* the gas-phase reaction GeH3(iPr) → GeH4 + propene: r2SCAN-D4//PBE0-D3(BJ) (remark: not checked against measurements) molar enthalpy of reaction, Δ_rH_m, at 298 K 99.2 kJ mol⁻¹
* gas-phase protolysis Ru(EtCp)(dmpd) + HCOOH → Ru(EtCp)(HCOO) + Hdmpd, Hdmpd: 2,4-dimethyl-1,3-pentadiene, dmpd: 2,4-dimethylpentadienyl: ωB97M-V//ωB97X-D3(BJ) (remark: this method missed its lab check on transition metals' reaction enthalpies) H(products) − H(reactants) at 298 K 108.7 kJ mol⁻¹, molar Gibbs energy change on reaction at 100 °C and a pressure of 1 bar 84.9 kJ mol⁻¹, molar Gibbs energy change on reaction at 200 °C and a pressure of 1 bar 79.2 kJ mol⁻¹, molar Gibbs energy change on reaction at 300 °C and a pressure of 1 bar 73.6 kJ mol⁻¹, molar Gibbs energy change on reaction at 400 °C and a pressure of 1 bar 68.0 kJ mol⁻¹
* gas-phase formation of Rh(C2H5)Cl2 and Al(C2H5)2Cl from RhCl3 and Al(C2H5)3 via ligand exchange: r2SCAN-D4//ωB97X-D3(BJ) (remark: not checked against measurements; a ground state's spin is unsure) H(products) − H(reactants) at 298 K -199.8 kJ mol⁻¹
* gas-phase reaction Ga(CH3)3 + H2O2 → Ga(CH3)2(OOH) + CH4: PW6B95-D3(BJ)//ωB97X-D3(BJ) H(products) − H(reactants) at 298 K -97.8 kJ mol⁻¹
* gas-phase reaction CH3CH(CH3)NCHCHNC(CH2)CH3 → CH3C(CH2)NCHCHNH + CH3CHCH2: rev-vdW-DF2//PBE0-D3(BJ) (remark: not checked against measurements) 298 K enthalpy of reaction 95.0 kJ mol⁻¹
* abstraction reaction NbCl5 + CH3 → NbCl4 + CH3Cl in the gas phase: ωB97M-V//ωB97X-D3(BJ) (remark: this method missed its lab check on transition metals' reaction enthalpies) H(products) − H(reactants) at 298 K -91.2 kJ mol⁻¹, molar Gibbs energy change on reaction at 100 °C and a pressure of 1 bar -100.0 kJ mol⁻¹, molar Gibbs energy change on reaction at 200 °C and a pressure of 1 bar -101.5 kJ mol⁻¹, molar Gibbs energy change on reaction at 300 °C and a pressure of 1 bar -102.7 kJ mol⁻¹, molar Gibbs energy change on reaction at 400 °C and a pressure of 1 bar -103.6 kJ mol⁻¹
* gas-phase reaction B(OEt)3 + HF → BF(OEt)2 + EtOH: PBE0-D3(BJ) (remark: not checked against measurements) molar enthalpy of reaction, Δ_rH_m, at 298 K -11.6 kJ mol⁻¹, reaction entropy at 298 K and 1 bar 47 J/(mol K)
* the gas-phase insertion MoF5 + SiCl2 → Mo(SiCl2F)F4: ωB97M-V//ωB97X-D3(BJ) (remark: this method missed its lab check on transition metals' reaction enthalpies) H(products) − H(reactants) at 298 K -194.2 kJ mol⁻¹, molar Gibbs energy change on reaction at 100 °C and a pressure of 1 bar -130.7 kJ mol⁻¹, molar Gibbs energy change on reaction at 200 °C and a pressure of 1 bar -113.1 kJ mol⁻¹, molar Gibbs energy change on reaction at 300 °C and a pressure of 1 bar -95.5 kJ mol⁻¹, molar Gibbs energy change on reaction at 400 °C and a pressure of 1 bar -77.9 kJ mol⁻¹
* gas-phase reaction Bi(OEt)3 → BiH(OEt)2 + MeCHO: ωB97M-V//PBE0-D3(BJ) (remark: not checked against measurements) molar enthalpy of reaction, Δ_rH_m, at 298 K 103.2 kJ mol⁻¹, ΔrG (298 K, 1 bar) 51 kJ mol⁻¹, ΔrG (500 K, 1 bar) 14 kJ mol⁻¹, ΔrG (700 K, 1 bar) -24 kJ mol⁻¹
* gas-phase reaction AlCl2(NEtMe) → AlHCl2 + MeN=CHMe: PBE0-D3(BJ) (remark: not checked against measurements) molar enthalpy of reaction, Δ_rH_m, at 298 K 169.9 kJ mol⁻¹, reaction entropy at 298 K and 1 bar 166 J/(mol K)
* gas-phase oxidative addition Ru(chd)(CO)2 + SiH2Cl2 → Ru(SiH2Cl)(chd)Cl(CO)2, chd: 1,3-cyclohexadiene: PBE0-D3(BJ)//ωB97X-D3(BJ) (remark: the same calculation in ωB97M-V missed its lab check on transition metals' reaction enthalpies) H(products) − H(reactants) at 298 K -54.5 kJ mol⁻¹
* gas-phase reaction CoCp2 + Si(OH)(NH2)3 → Co(OSi(NH2)3)Cp + CpH, second reactant: a molecular model of a silanol on nitride; surface modeled: silicon nitride: ωB97M-V//ωB97X-D3(BJ) (remark: not checked against measurements; the new group bends back onto the metal, which a surface may not allow; a ground state's spin is unsure) H(products) − H(reactants) at 298 K 42.9 kJ mol⁻¹, molar Gibbs energy change on reaction at 100 °C and a pressure of 1 bar 37.7 kJ mol⁻¹, molar Gibbs energy change on reaction at 200 °C and a pressure of 1 bar 37.0 kJ mol⁻¹, molar Gibbs energy change on reaction at 300 °C and a pressure of 1 bar 36.6 kJ mol⁻¹, molar Gibbs energy change on reaction at 400 °C and a pressure of 1 bar 36.5 kJ mol⁻¹
* gas-phase reaction SiI3OCH(CH2N(CH3)2)(CH3) → SiI3OCH(CH2NCH3)(CH3) + CH3: r2SCAN+rVV10//PBE0-D3(BJ) (remark: not checked against measurements; a species has a lower, rearranged form) 298 K enthalpy of reaction 258.4 kJ mol⁻¹
* gas-phase formation of MoO2(CH3)Cl and Al(CH3)2Cl from MoO2Cl2 and Al(CH3)3 via ligand exchange: ωB97M-V//ωB97X-D3(BJ) (remark: not checked against measurements) H(products) − H(reactants) at 298 K -56.8 kJ mol⁻¹, molar Gibbs energy change on reaction at 100 °C and a pressure of 1 bar -61.2 kJ mol⁻¹, molar Gibbs energy change on reaction at 200 °C and a pressure of 1 bar -62.7 kJ mol⁻¹, molar Gibbs energy change on reaction at 300 °C and a pressure of 1 bar -64.3 kJ mol⁻¹, molar Gibbs energy change on reaction at 400 °C and a pressure of 1 bar -65.9 kJ mol⁻¹
* gas-phase reaction MoOBr → MoO + Br: optB88-vdW//PBE0-D3(BJ) (remark: not checked against measurements) 298 K enthalpy of reaction 404.6 kJ mol⁻¹
* the gas-phase silylation IrH(CO)4 + SiH4 → Ir(SiH3)(CO)4 + H2: PW6B95-D3(BJ)//ωB97X-D3(BJ) (remark: not checked against measurements) H(products) − H(reactants) at 298 K -24.5 kJ mol⁻¹
* gas-phase reaction TiF4 + HCl → TiClF3 + HF: PBE0-D3(BJ)//ωB97X-D3(BJ) (remark: the same calculation in ωB97M-V missed its lab check on transition metals' reaction enthalpies) H(products) − H(reactants) at 298 K 24.8 kJ mol⁻¹
* gas-phase reaction Al(iPr-amd)Cl2 → Al(CH3)Cl2 + CH3CH(CH3)NC(CH3)NCHCH3, iPr-amd: N,N'-diisopropylacetamidinate: PBE0-D3(BJ) (remark: not checked against measurements) 298 K enthalpy of reaction 296.4 kJ mol⁻¹, reaction entropy at 298 K and 1 bar 211 J/(mol K)
* gas-phase abstraction Si(CH3)3(N(CH3)2) + OH → Si(CH2)(CH3)2(N(CH3)2) + H2O: PW6B95-D3(BJ)//ωB97X-D3(BJ) H(products) − H(reactants) at 298 K -66.4 kJ mol⁻¹
* gas-phase reaction Al(CH3CH(CH2)CH3)2Cl → Al(CH3CH(CH2)CH3)Cl + CH3CH(CH2)CH3: RPBE//PBE0-D3(BJ) (remark: not checked against measurements) 298 K enthalpy of reaction 269.2 kJ mol⁻¹
* gas-phase oxidative addition Ir(MeCp) + H2 → IrH2(MeCp): ωB97M-V//ωB97X-D3(BJ) (remark: this method missed its lab check on transition metals' reaction enthalpies; strong spin-orbit coupling is left out) H(products) − H(reactants) at 298 K -263.6 kJ mol⁻¹, molar Gibbs energy change on reaction at 100 °C and a pressure of 1 bar -212.7 kJ mol⁻¹, molar Gibbs energy change on reaction at 200 °C and a pressure of 1 bar -198.9 kJ mol⁻¹, molar Gibbs energy change on reaction at 300 °C and a pressure of 1 bar -185.0 kJ mol⁻¹, molar Gibbs energy change on reaction at 400 °C and a pressure of 1 bar -171.1 kJ mol⁻¹
* homogeneous gas-phase silylation step Al(CH3)2Cl + SiH4 → Al(SiH3)(CH3)2 + HCl: PBE0-D3(BJ)//ωB97X-D3(BJ) (remark: not checked against measurements) H(products) − H(reactants) at 298 K 160.3 kJ mol⁻¹
* gas-phase reaction CH3C(CH3)NH → CH3CNH + CH3: ωB97M(2)//PBE0-D3(BJ) 298 K enthalpy of reaction 375.4 kJ mol⁻¹
* gas-phase reaction In(NEt2)3 → In(NHEt)(NEt2)2 + C2H4: CCSD(T)//PBE0-D3(BJ) (remark: not checked against measurements) molar enthalpy of reaction, Δ_rH_m, at 298 K 72.3 kJ mol⁻¹